Calculated properties

crystal, case, theory, remark, result
rutile TiO2 with 1 Ti replaced by Dy and 1 O by F in a supercell of 8 formula units, "most stable of the configurations tested, unstressed, monoclinic Cm", HSE06 on r2SCAN+rVV10 geometries, not checked against measurements; 4f levels left out, calculated band-gap energy 3.74 eV
"magnesium- and hafnium-codoped wurtzite GaN, with 12.5% and 12.5% of cation sites occupied, respectively", "σ = 0, Ga36Mg6Hf6N48 SQS (one configuration), homogeneous P reversal, wurtzite → h-BN-like → inverted wurtzite", HSE06 on r2SCAN+rVV10 geometries, -, calculated band-gap energy (at the transition state) 2.50 eV
polar o-phase of ZrO2 (Pca2₁), "on a (001) polar-phase template at -1% epitaxial strain, each phase in its own minimum-energy orientation", DFT (LDA), not checked against measurements, calculated band-gap energy 3.89 eV
"stack of MoSe2, WSe2 and WSe2 (bottom to top) in AbA BcB AbA stacking", "stacking listed bottom to top, anions in uppercase, layers strained to a common in-plane lattice constant", r2SCAN+rVV10, not checked against measurements, calculated band-gap energy 1.15 eV